Computed values

Hf2TaMoSi2 in Pmc21, (010)-oriented surface, 16.5 Å film by HSE06 hybrid DFT => calculated bandgap 0.0 eV
Hf2CN in P4/nmm, (100)-oriented surface, 4.8 Å film by DFT (PBEsol) => mean density of states in a window of roughly ±0.2 eV centred on E_F 0.508 states/eV per atom
MgLaCu2Al in I-4m2, (100)-oriented surface, 6.2 Å film by DFT-LDA => WF 3.7 eV
YScInN3 in P4/nmm, (001)-oriented surface, 13.9 Å film by r²SCAN+rVV10 => valence band maximum below the vacuum level 3.2 eV
SnHgS2 in P-3m1, (11-20)-oriented surface, 3.6 Å film by HSE06 hybrid DFT => γ_surf 0.1 J/m2
WS2 in Pmn21 by MS-PBEl => mean density of states in a window of roughly ±0.4 eV centred on E_F 0.281 states/eV per atom
Co2PdNi in I-4m2, neutral Pd vacancy, 32-atom cell by r2SCAN meta-GGA => average displacement of first-nearest-neighbor atoms away from the defect site -0.092 angstrom, maximum host-atom displacement 0.164 angstrom
IrS2O8 in C2/m by DFT-LDA (remark: doubtful: the moment doesn't fit the electron count, so bands are partly filled on this k-mesh) => largest atomic spin magnetic moment 0.477 μB
Y6Si2SbTe3 in P-1, point defect In(Si), 1 in 6 by DFT (PBEsol) => mean density of states in a window of roughly ±0.4 eV centred on E_F 0.306 states/eV per atom
CrPt2Ni in P4/mmm, point defect Mn(Cr), 1 in 8 by HSE06 hybrid DFT => mean density of states in a window of roughly ±0.4 eV centred on E_F 0.471 states/eV per atom, degree of spin polarisation around E_F 9.72 %, net μ_spin per cell 39.18 μB, largest atomic spin magnetic moment 4.321 μB
Sr2MgGa3Sn4 in P-4m2, neutral point defect Sr(Sn) (site 2 of 3), 30-atom cell by r2SCAN meta-GGA => mean density of states in a window of roughly ±0.4 eV centred on E_F 0.330 states/eV per atom
Al2MoO6 in P42/mnm, (100)-oriented surface, 6.7 Å film by HSE12s => calculated bandgap 2.1 eV
MgBi2F12 in P-1, point defect O(F) (site 4 of 6), 1 in 24 by rVV10 => net μ_spin per cell 1 μB, largest atomic spin magnetic moment 0.868 μB
In6GaBi in P4/mmm, point defect Si(In) (next to 4 Ga and 8 In), 1 in 24 by HSE06 hybrid DFT (remark: doubtful: this method may have relaxed the cell to another structure than the given one) => mean density of states in a window of roughly ±0.4 eV centred on E_F 0.368 states/eV per atom
L12 TiPd3 by r²SCAN+rVV10 => mean density of states in a window of roughly ±0.4 eV centred on E_F 0.764 states/eV per atom
Ga2AlP2As in Pmm2, neutral Al vacancy (next to 2 As and 2 P), 24-atom cell, from the pure elements by MACE-MPA-0 (machine-learned potential) => formation energy E_f 3.4 eV